Calculated properties

compound; system; functional; remark; result
Mo(110)-(2×1)-O (θ = 1/2, 3-fold hollow sites); "Cl atom (in Cl3MoO; bonded to Mo, and to Mo of the surface; one of 2 alike) of reacted MoOCl4 (split into Cl3MoO (on Mo and O) and Cl (on Mo)), at a coverage of 0.89/nm²"; RPBE ΔSCF on r2SCAN+rVV10 geometries; "its lab check passed, but had no case like this; other products may be lower"; core-level Cl 2p3/2 binding energy (from the Fermi level, calibrated to one measured line) 198.65 eV
TiN(100) (clean surface); "Cl atom (in Cl2HSi; bonded to Si, and to Ti of the surface; one of 2 alike) of reacted SiHCl3 (split into Cl2HSi (on Ti) and Cl (on Ti)), at a coverage of 0.86/nm²"; PBEsol ΔSCF on r2SCAN+rVV10 geometries; "its lab check passed, but had no case like this; other products may be lower"; core-level Cl 2p3/2 binding energy (from the Fermi level, calibrated to one measured line) 199.72 eV
clean a-InGaZnO4 slab; "Cl atom (bonded to Si; Cl-Si 2.08 Å) of intact adsorbed SiCl4, at a coverage of 0.86/nm²"; HSE06 ΔSCF on r2SCAN+rVV10 geometries; "its lab check passed, but had no case like this; one small patch, and a learned potential made the glass; at best metastable, as a reacted form is lower"; core-level Cl 2p3/2 binding energy (from the vacuum level of the adsorbate-free surface, calibrated to one measured line) 204.75 eV
hydroxylated α-Al2O3(0001), with 15.3 bridging OH per nm²; "Cl atom (bonded to Al; accepting 2 H bonds from O) of intact adsorbed AlMe2Cl, coverage 0.73 per nm²"; r2SCAN ΔSCF on r2SCAN+rVV10 geometries; its lab check passed, but had no case like this; core-level Cl 2p3/2 binding energy (from the vacuum level of the adsorbate-free surface, calibrated to one measured line) 202.75 eV
silicon (100) surface in the 2×1 reconstruction with one hydrogen atom bonded to each dimer atom; "Cl atom (in Cl3Ga; bonded to Ga; one of 2 alike) of reacted GaCl3 (inserted into a surface Si-Si bond), at a coverage of 0.85/nm²"; HSE06 ΔSCF on r2SCAN+rVV10 geometries; "its lab check passed, but had no case like this; other products may be lower"; core-level Cl 2p3/2 binding energy (from the vacuum level of the adsorbate-free surface, calibrated to one measured line) 203.09 eV
clean (010)-oriented NiSi surface (Pnma convention, b shorter than a and c); Cl atom (bonded to Si of the surface) of reacted ClF3 (split into Cl (on Si) and 3 × F (on Si)), at a coverage of 0.89/nm²; RPBE ΔSCF on r2SCAN+rVV10 geometries; "its lab check passed, but had no case like this; the thin slab distorts; the surface is metastable, as it has a lower form; other products may be lower"; core-level Cl 2p3/2 binding energy (from the Fermi level, calibrated to one measured line) 198.43 eV
amorphous HfO2 with 6.7 F atoms/nm²; Cl atom (bonded to Hf of the surface) of reacted MoO2Cl2 (split into ClMoO2 (on Hf and O) and Cl (on Hf)), at a coverage of 0.84/nm²; r2SCAN ΔSCF on r2SCAN+rVV10 geometries; "its lab check passed, but had no case like this; one small patch, and a learned potential made the glass; the surface is metastable, as it has a lower form; other products may be lower"; core-level Cl 2p3/2 binding energy (from the vacuum level of the adsorbate-free surface, calibrated to one measured line) 203.52 eV
bare Si0.5Ge0.5(100) slab with surface dimers buckled in a p(2 × 2) pattern; Cl atom (bonded to Si of the surface) of reacted SiHCl3 (split into Cl2HSi (on Ge) and Cl (on Si)), at a coverage of 0.82/nm²; r2SCAN ΔSCF on r2SCAN+rVV10 geometries; "its lab check passed, but had no case like this; one random arrangement of the alloy; other products may be lower"; core-level Cl 2p3/2 binding energy (from the vacuum level of the adsorbate-free surface, calibrated to one measured line) 203.92 eV
trimethylsilylated α-cristobalite SiO2(101) (2.4 OSiMe3/nm², 2.4 OH/nm²); "Cl atom (bonded to Al; one of 3 alike) of intact adsorbed AlCl3, at a coverage of 0.61/nm²"; PBEsol ΔSCF on r2SCAN+rVV10 geometries; "its lab check passed, but had no case like this; one of several forms of this termination"; core-level Cl 2p3/2 binding energy (from the vacuum level of the adsorbate-free surface, calibrated to one measured line) 204.14 eV
pristine W(110); "Cl atom (bonded to 3 W of the surface; one of 2 alike) of reacted TiCl4 (split into Cl2Ti (on W) and 2 × Cl (on W)), at a coverage of 0.88/nm²"; r2SCAN ΔSCF on r2SCAN+rVV10 geometries; "its lab check passed, but had no case like this; other products may be lower"; core-level Cl 2p3/2 binding energy (from the Fermi level, calibrated to one measured line) 199.62 eV
Ru(0001)-(2×2) with 0.25 ML of O in hcp sites; Cl atom (bonded to 3 Ru of the surface) of reacted BCl3 (split into BCl2 (on O and Ru) and Cl (on Ru)), at a coverage of 0.99/nm²; r2SCAN ΔSCF on r2SCAN+rVV10 geometries; "its lab check passed, but had no case like this; other products may be lower"; core-level Cl 2p3/2 binding energy (from the Fermi level, calibrated to one measured line) 198.77 eV
(0001)-oriented β-Si3N4 with surface concentrations of 6.0 × 10¹⁴ NH2/cm² and 6.0 × 10¹⁴ NH/cm²; "Cl atom (bonded to Si; accepting an H bond from N; one of 2 alike) of intact adsorbed SiCl4, at a coverage of 0.67/nm²"; PBEsol ΔSCF on r2SCAN+rVV10 geometries; its lab check passed, but had no case like this; core-level Cl 2p3/2 binding energy (from the vacuum level of the adsorbate-free surface, calibrated to one measured line) 202.71 eV
gaseous dichlorodimethylsilane (SiMe2Cl2); "Cl atom (bonded to Si; one of 2 alike), free molecule"; HSE06 ΔSCF on r2SCAN+rVV10 geometries; -; "core-level Cl 2p3/2 binding energy (from the vacuum level, calibrated to one measured line) 205.81 eV; core-level Cl 2p3/2 binding-energy shift (relative to Cl bonded to H in gaseous HCl) -1.58 eV"
hydroxylated rutile SnO2(110), with 4.7 terminal OH and 4.7 bridging OH per nm²; "Cl atom (in ClMoO2; bonded to Mo) of the adsorbed product of the step O-H* + MoO2Cl2 → O-MoO2Cl* + HCl, at a coverage of 0.78/nm²"; r2SCAN ΔSCF on r2SCAN+rVV10 geometries; "its lab check passed, but had no case like this; the product may have lower forms"; core-level Cl 2p3/2 binding energy (from the vacuum level of the adsorbate-free surface, calibrated to one measured line) 204.28 eV
pristine Ir(111); "Cl atom (in BCl2; bonded to B, and to Ir of the surface) of the adsorbed product of the step BCl3 → BCl2* + Cl*, at a coverage of 0.98/nm²"; PBEsol ΔSCF on r2SCAN+rVV10 geometries; "its lab check passed, but had no case like this; the product may have lower forms"; core-level Cl 2p3/2 binding energy (from the Fermi level, calibrated to one measured line) 198.69 eV
bare Cu(111); "Cl atom (in C2H6ClSi; bonded to Si, and to Cu of the surface) of reacted SiMe2Cl2 (split into C2H6ClSi (on Cu) and Cl (on Cu)), coverage 1.14 per nm²"; r2SCAN ΔSCF on r2SCAN+rVV10 geometries; "its lab check passed, but had no case like this; other products may be lower"; core-level Cl 2p3/2 binding energy (from the Fermi level, calibrated to one measured line) 198.88 eV
pristine Rh(111); "Cl atom (in Cl2Si; bonded to Si, and to Rh of the surface) of reacted SiH2Cl2 (split into Cl2Si (on Rh) and 2 × H (on Rh)), at a coverage of 1.01/nm²"; RPBE ΔSCF on r2SCAN+rVV10 geometries; "its lab check passed, but had no case like this; other products may be lower"; core-level Cl 2p3/2 binding energy (from the Fermi level, calibrated to one measured line) 198.84 eV
NiAl(110) (clean surface); Cl atom (bonded to Al and 2 Ni of the surface) of reacted SiMeCl3 (split into CH3Cl2Si (on Ni) and Cl (on Al and Ni)), at a coverage of 1.08/nm²; PBEsol ΔSCF on r2SCAN+rVV10 geometries; "its lab check passed, but had no case like this; other products may be lower"; core-level Cl 2p3/2 binding energy (from the Fermi level, calibrated to one measured line) 198.97 eV
RuAl(110) (clean surface); Cl atom (bonded to Mo) of intact adsorbed MoOCl4, at a coverage of 1.00/nm²; r2SCAN ΔSCF on r2SCAN+rVV10 geometries; "its lab check passed, but had no case like this; at best metastable, as a reacted form is lower; a charge-transfer final state, so the main line may lie higher"; core-level Cl 2p3/2 binding energy (from the Fermi level, calibrated to one measured line) 197.68 eV
gaseous chlorodiethylaluminium (AlEt2Cl); Cl atom (bonded to Al), free molecule; HSE06 ΔSCF on r2SCAN+rVV10 geometries; its lab check passed, but lacked some of these elements; "core-level Cl 2p3/2 binding energy (from the vacuum level, calibrated to one measured line) 205.22 eV; core-level Cl 2p3/2 binding-energy shift (relative to Cl bonded to H in gaseous HCl) -2.17 eV"
gaseous chloromethane (CH3Cl); Cl atom (bonded to C), isolated molecule; RPBE ΔSCF on r2SCAN+rVV10 geometries; -; "core-level Cl 2p3/2 binding energy (from the vacuum level, calibrated to one measured line) 206.26 eV; core-level Cl 2p3/2 binding-energy shift (relative to Cl bonded to H in gaseous HCl) -1.13 eV"